Simulation summary

According to r2SCAN on HSE06 geometries, a vacancy on the Al sublattice next to substitutional N on the O site in theta-Al<sub>2</sub>O<sub>3</sub> (charge +1, spin 1/2, on the Al site with 4 O at a mean 1.77 Å and the O site with 3 Al at a mean 1.83 Å, about C1 symmetry, nucleus: Al with 6 O at 1.83 to 2.00 Å, 2.7 Å from the atom with the most spin) (remark: the isotropic part lacks core polarization) has an isotropic ²⁷Al hyperfine coupling a of 39.7 MHz and an axial ²⁷Al hyperfine coupling b (A∥ = a + 2b) of 3.88 MHz.
At the HSE06 level, substitutional C on the N site next to substitutional C on the N site in AlN (charge -1, spin 1/2, about Cs symmetry, nucleus: Al with 3 N at 1.89 to 1.92 Å and 1 C at 1.92 Å, 1.92 Å from the atom with the most spin, mean of 2 alike) (remark: the isotropic part lacks core polarization) shows an isotropic ²⁷Al hyperfine coupling a of 9.40 MHz and an axial ²⁷Al hyperfine coupling b (A∥ = a + 2b) of 4.69 MHz.